Computed values

Compound, Case, Functional, Remark, Result
amorphous In-Zn oxide (In:Zn = 2:1), "In atom (bonded to 6 O at 2.12 to 2.35 Å), defect-free, quenched sample 5", r²SCAN with semicore states, "such values missed their lab check, which had only other elements; a learned potential made the glass", ¹¹⁵In C_Q 144 MHz
"In-Ga-Zn oxide (amorphous, 2:1:3 metal atomic ratio)", "In atom (bonded to 6 O at 2.11 to 2.24 Å), defect-free, quenched sample 4", LAK on r²SCAN geometries, "such values missed their lab check, which had only other elements; a learned potential made the glass", ¹¹⁵In C_Q -145 MHz
"In-Ga-Zn oxide (amorphous, 4:1:1 metal atomic ratio)", "In atom (with a share of the trapped electrons; neighbours O at 2.13, 2.15 and 2.23 Å; nearest metal In at 2.89 Å; 2.62 Å from the defect) at interstitial H (charge -1; as a hydroxyl; nearest metals In at 2.6 Å, In at 2.7 Å, In at 2.7 Å, In at 2.7 Å and In at 2.7 Å)", DFT-r2SCAN, "such values missed their lab check, which had only other elements; a learned potential made the glass; the structure isn't a minimum in HSE06; it may ionize in a larger cell; metals trap two of the electrons, and in HSE06 such forms are almost never as stable as charge +1", ¹¹⁵In C_Q -183 MHz; electric field gradient asymmetry parameter 0.76
amorphous In-Ga-Zn oxide (In:Ga:Zn = 3:2:1), "In atom (bonded to 5 O; to 6 O without the defect; 3.41 Å from the defect) at interstitial H (charge -1; as a hydroxyl; nearest metals Ga at 2.4 Å, In at 2.7 Å, Ga at 2.8 Å, Ga at 3.0 Å and Ga at 3.0 Å)", HSE06 on r²SCAN geometries, "such values missed their lab check, which had only other elements; a learned potential made the glass; metals trap two of the electrons, and in HSE06 such forms are almost never as stable as charge +1; the sign means little, as η is near 1", ¹¹⁵In C_Q -250 MHz
amorphous In-Ga-O with In:Ga = 3:1, "In atom (bonded to 5 O and 1 H; to 5 O without the defect; 2.25 Å from the defect) at interstitial H (charge -1; as H on metal; nearest metals Ga at 1.7 Å, In at 2.3 Å, Ga at 2.9 Å, Ga at 3.2 Å and In at 3.3 Å)", HSE06 on r²SCAN geometries, "such values missed their lab check, which had only other elements; a learned potential made the glass; usually not the lowest form at this charge", ¹¹⁵In C_Q -129 MHz
amorphous In-Zn-O with In:Zn = 5:1, "In atom (with a share of the trapped electrons; neighbours O at 2.07, 2.15, 2.26, 2.33 and 2.37 Å; nearest metal In at 2.89 Å; 4.11 Å from the defect) at interstitial H (charge -1; as a hydroxyl; nearest metals In at 2.5 Å, In at 2.5 Å, In at 2.6 Å, In at 2.9 Å and In at 2.9 Å)", LAK on r²SCAN geometries, "such values missed their lab check, which had only other elements; a learned potential made the glass; the structure isn't a minimum in HSE06; it may ionize in a larger cell; metals trap two of the electrons, and in HSE06 such forms are almost never as stable as charge +1; includes a lasting rearrangement of the glass", ¹¹⁵In C_Q 222 MHz; electric field gradient asymmetry parameter 0.74
amorphous InGaZnO4 (cooled at 3 K/ps), "In atom (bonded to 6 O at 2.07 to 2.27 Å), defect-free, quenched sample 6", LAK on r²SCAN geometries, "such values missed their lab check, which had only other elements; a learned potential made the glass; the sign means little, as η is near 1", ¹¹⁵In C_Q 94 MHz
amorphous In-Ga-O with In:Ga = 1:2, "In atom (with a share of the trapped electrons; neighbours O at 2.15, 2.21, 2.26, 2.41 and 2.58 Å; nearest metal Ga at 2.79 Å; 1.75 Å from the defect) at an O vacancy (charge 0; the missing O was bonded to 2 In and 1 Ga; nearest metals Ga at 1.5 Å, In at 1.8 Å, In at 2.3 Å, Ga at 3.4 Å and Ga at 3.4 Å)", DFT-r2SCAN, "such values missed their lab check, which had only other elements; a learned potential made the glass", ¹¹⁵In C_Q -301 MHz; electric field gradient asymmetry parameter 0.84
"In-Ga-Zn oxide (amorphous, 3:1:1 metal atomic ratio)", "In atom (bonded to 6 O at 2.06 to 2.31 Å), defect-free, quenched sample 7", LAK on r²SCAN geometries, "such values missed their lab check, which had only other elements; a learned potential made the glass", ¹¹⁵In C_Q -139 MHz
amorphous In-Ga-O with In:Ga = 2:1, "In atom (bonded to 5 O; 3.78 Å from the defect) at an O vacancy (charge 0; the missing O was bonded to 2 In and 1 Ga; nearest metals In at 1.7 Å, In at 1.9 Å, Ga at 2.0 Å, In at 3.6 Å and In at 3.8 Å)", LAK on r²SCAN geometries, "such values missed their lab check, which had only other elements; a learned potential made the glass", ¹¹⁵In C_Q 282 MHz
amorphous In-Zn-O with In:Zn = 1:2, "In atom (bonded to 5 O and 1 H; to 6 O without the defect; 2.10 Å from the defect) at an O vacancy holding two H (charge 0; as two H on metals; the missing O was bonded to 1 In and 3 Zn; nearest metals Zn at 1.9 Å, Zn at 2.0 Å, In at 2.1 Å, Zn at 2.7 Å and Zn at 2.9 Å)", HSE06 on r²SCAN geometries, "such values missed their lab check, which had only other elements; a learned potential made the glass", ¹¹⁵In C_Q 156 MHz
amorphous In-Ga oxide (In:Ga = 1:1), "In atom (bonded to 5 O at 2.06 to 2.29 Å), defect-free, quenched sample 8", r²SCAN with semicore states, "such values missed their lab check, which had only other elements; a learned potential made the glass", ¹¹⁵In C_Q -163 MHz
amorphous In2O3, "In atom (bonded to 5 O; 3.75 Å from the defect) at an O vacancy with one H 3.8 Å away (charge -1; as H on metal; the missing O was bonded to 3 In; the metals nearest to the vacant site are In at 1.8 Å, In at 1.9 Å, In at 2.2 Å, In at 3.5 Å and In at 3.5 Å)", DFT-r2SCAN, "such values missed their lab check, which had only other elements; a learned potential made the glass; it may ionize in a larger cell; metals trap two of the electrons, and in HSE06 such forms are almost never as stable as charge +1", ¹¹⁵In C_Q -377 MHz; electric field gradient asymmetry parameter 0.63
"In-Ga-Zn oxide (amorphous, 10:1:1 metal atomic ratio)", "In atom (bonded to 6 O; 3.75 Å from the defect) at interstitial H (charge +1; as a hydroxyl; nearest metals In at 2.8 Å, Zn at 2.8 Å, In at 2.9 Å, Ga at 3.4 Å and In at 3.7 Å)", LAK on r²SCAN geometries, "such values missed their lab check, which had only other elements; a learned potential made the glass; includes a lasting rearrangement of the glass", ¹¹⁵In C_Q -189 MHz
"In-Ga-Zn oxide (amorphous, 1:1:4 metal atomic ratio)", "In atom (bonded to 5 O; to 6 O without the defect; 3.49 Å from the defect) at interstitial H (charge -1; as a hydroxyl; nearest metals Zn at 2.4 Å, Ga at 2.6 Å, Zn at 2.6 Å, Ga at 2.7 Å and Zn at 2.8 Å)", LAK on r²SCAN geometries, "such values missed their lab check, which had only other elements; a learned potential made the glass; the structure isn't a minimum in HSE06; it may ionize in a larger cell; metals trap two of the electrons, and in HSE06 such forms are almost never as stable as charge +1; includes a lasting rearrangement of the glass", ¹¹⁵In C_Q 382 MHz